DFT results

zirconium orthosilicate in I4₁/amd, No. 141, Re-for-Si substitution; DD-RSH-CAM; nearest-neighbour Re–O distance, charge state 0: 1.86 Å; off-center distance of the Re dopant, charge state 0: 0.00 Å; nearest-neighbour Re–O distance, charge state -1: 1.90 Å; off-center distance of the Re dopant, charge state -1: 0.00 Å; nearest-neighbour Re–O distance, charge state -3: 1.83 Å; off-center distance of the Re dopant, charge state -3: 0.63 Å
tausonite (strontium titanium oxide), Re-for-Ti substitution; r2SCAN; nearest-neighbour Re–O distance, charge state +3: 1.87 Å; off-center distance of the Re dopant, charge state +3: 0.00 Å; nearest-neighbour Re–O distance, charge state +1: 1.93 Å; off-center distance of the Re dopant, charge state +1: 0.00 Å; nearest-neighbour Re–O distance, charge state 0: 1.98 Å; off-center distance of the Re dopant, charge state 0: 0.00 Å